Computed values

crystal; space group; case; method; remark; result
Ag6GaBi; Pmm2, no. 25; -2.25% biaxial strain in the (001) plane; SevenNet-0 (machine-learned potential); -; "strain energy 3.342 meV/atom; average in-plane stress (σxx + σyy)/2 (tensile > 0) -1.208 GPa"
PdAu3; I4/mmm, no. 139; +1.5% uniaxial strain along [001]; EAM (force field); -; "strain energy 0.585 meV/atom; stress along the uniaxial loading direction (positive for tension) 0.775 GPa"
ordered Sc0.5In0.5N; P3m1, no. 156; -1% biaxial strain in the (0001) plane; GGA-PBEsol; -; "strain energy 2.054 meV/atom; average in-plane stress (σxx + σyy)/2 (tensile > 0) -2.183 GPa"
rocksalt strontia; -; +2% uniaxial strain along [001], other dimensions held; GGA-PBEsol; -; "strain energy 3.355 meV/atom; stress along the uniaxial loading direction (positive for tension) 3.252 GPa"
CaCdGeP2; P63mc, no. 186; +2% uniaxial strain along [11-20], other dimensions held; r²SCAN; -; "strain energy 2.874 meV/atom; stress along the uniaxial loading direction (positive for tension) 1.939 GPa"
ordered Zr0.25Ti0.75O2; C222, no. 21; +1.5% uniaxial strain along [010]; GGA-PBE; -; "strain energy 0.808 meV/atom; stress along the uniaxial loading direction (positive for tension) 1.576 GPa"
ordered SnSe0.5Te0.5; Cm, no. 8; -1.5% uniaxial strain along [001]; rSCAN; -; "strain energy 1.026 meV/atom; stress along the uniaxial loading direction (positive for tension) -0.676 GPa"
ReW2O9; P-3m1, no. 164; -1% uniaxial strain along [11-20]; PET-OMat-S (machine-learned potential); -; "strain energy 1.192 meV/atom; stress along the uniaxial loading direction (positive for tension) -2.198 GPa"
NiAs-type MoN; P63/mmc; +2% uniaxial strain along [1-100]; GGA-PBE; -; "strain energy 5.361 meV/atom; stress along the uniaxial loading direction (positive for tension) 8.860 GPa"
LaYAl2O6; I-42m; +1.6% uniaxial strain along [100]; SevenNet-0+D3(BJ) (machine-learned potential); -; "strain energy 2.126 meV/atom; stress along the uniaxial loading direction (positive for tension) 4.005 GPa"
ordered ZnGe0.5Si0.5N2; P21, no. 4; -2% uniaxial strain along [100]; GGA-PBE; -; "strain energy 3.924 meV/atom; stress along the uniaxial loading direction (positive for tension) -5.497 GPa"
yttria; R-3c, no. 167; -0.8% biaxial strain in the (11-20) plane; PET-OMat-S (machine-learned potential); -; "strain energy 1.260 meV/atom; average in-plane stress (σxx + σyy)/2 (tensile > 0) -1.807 GPa"
SnSSe; P-3m1, no. 164; +1.5% biaxial strain in the (0001) plane; PET-MAD-S 1.6+D3(BJ) (machine-learned potential); -; "strain energy 4.858 meV/atom; average in-plane stress (σxx + σyy)/2 (tensile > 0) 2.065 GPa"
CuInAsCl; I212121; +2% biaxial strain in the (100) plane; PET-OMat-S (machine-learned potential); -; "strain energy 2.311 meV/atom; average in-plane stress (σxx + σyy)/2 (tensile > 0) 0.713 GPa"
titania(B); C2/m, no. 12; +2% uniaxial strain along [010], other dimensions held; GFN1-xTB (tight binding); -; "strain energy 2.974 meV/atom; stress along the uniaxial loading direction (positive for tension) 4.343 GPa"
Fe5CoNi2B8; Pm; +2% uniaxial strain along [100]; rSCAN; doubtful; "strain energy 2.668 meV/atom; stress along the uniaxial loading direction (positive for tension) 5.552 GPa"
ordered In0.4Ga0.6N; R3m, no. 160; +3% shear strain between [1-100] and [11-20]; GFN1-xTB (tight binding); -; "strain energy 1.747 meV/atom; shearing stress 1.296 GPa"
Cu3TaSe2S2; Cmm2, no. 35; +2% biaxial strain in the (001) plane; GGA-PBE; -; "strain energy 6.085 meV/atom; average in-plane stress (σxx + σyy)/2 (tensile > 0) 1.760 GPa"
SnSi2Ge3; P3m1; +1% uniaxial strain along [0001]; GFN1-xTB (tight binding); -; "strain energy 0.827 meV/atom; stress along the uniaxial loading direction (positive for tension) 1.056 GPa"
InAlN2; P3m1; -1% biaxial strain in the (11-20) plane; PET-OMat-S (machine-learned potential); -; "strain energy 2.544 meV/atom; average in-plane stress (σxx + σyy)/2 (tensile > 0) -3.072 GPa"
Pd2SnGe; Pmn21; -2% uniaxial strain along [100]; PET-OMat-S (machine-learned potential); -; "strain energy 0.898 meV/atom; stress along the uniaxial loading direction (positive for tension) -0.791 GPa"
PbSnSTe; R3m, no. 160; +2.4% biaxial strain in the (0001) plane, other dimensions held; GGA-PBEsol; -; "strain energy 10.98 meV/atom; average in-plane stress (σxx + σyy)/2 (tensile > 0) 2.505 GPa"
ordered In0.5Ga0.5S0.5Se0.5; P-3m1, no. 164; +3.6% biaxial strain in the (0001) plane, other dimensions held; PET-MAD-S 1.6+D3(BJ) (machine-learned potential); -; "strain energy 20.74 meV/atom; average in-plane stress (σxx + σyy)/2 (tensile > 0) 3.362 GPa"
ordered In0.5Al0.5P0.5As0.5; R3m, no. 160; -2% biaxial strain in the (0001) plane; GGA-PBEsol; -; "strain energy 8.925 meV/atom; average in-plane stress (σxx + σyy)/2 (tensile > 0) -3.027 GPa"
ordered W0.5Mo0.5S2; P-3m1, no. 164; +1% biaxial strain in the (0001) plane; r2SCAN+D3(BJ)+SOC; -; "strain energy 3.316 meV/atom; average in-plane stress (σxx + σyy)/2 (tensile > 0) 2.916 GPa"
ordered W0.375Mo0.625; C2, no. 5; -1.2% biaxial strain in the (001) plane; EAM (force field); -; "strain energy 7.179 meV/atom; average in-plane stress (σxx + σyy)/2 (tensile > 0) -6.142 GPa"
B2 rubidium chloride; -; -1% biaxial strain in the (110) plane; PET-OMat-S (machine-learned potential); -; "strain energy 0.602 meV/atom; average in-plane stress (σxx + σyy)/2 (tensile > 0) -0.309 GPa"
In3GaS6; R3; +3% biaxial strain in the (0001) plane; revTPSS; -; "strain energy 17.20 meV/atom; average in-plane stress (σxx + σyy)/2 (tensile > 0) 4.311 GPa"
GST124; R-3m, no. 166; +0.5% biaxial strain in the (10-10) plane; GGA-PBEsol; -; "strain energy 0.274 meV/atom; average in-plane stress (σxx + σyy)/2 (tensile > 0) 0.307 GPa"
Bi3SbTe6; R3m, no. 160; -2% biaxial strain in the (0001) plane; PET-MAD-S 1.6+D3(BJ) (machine-learned potential); -; "strain energy 4.886 meV/atom; average in-plane stress (σxx + σyy)/2 (tensile > 0) -1.183 GPa"
ordered MoS1.5Se0.5; -; atomically thin sheet, +1% biaxial strain in its plane; vdW-DF-cx; -; "strain energy 2.675 meV/atom; average in-plane stress (tensile positive) 1.595 N/m"
Li2NbBiO6; R3, no. 146; +4.5% biaxial strain in the (0001) plane; optB88-vdW; -; "strain energy 32.95 meV/atom; average in-plane stress (σxx + σyy)/2 (tensile > 0) 8.774 GPa"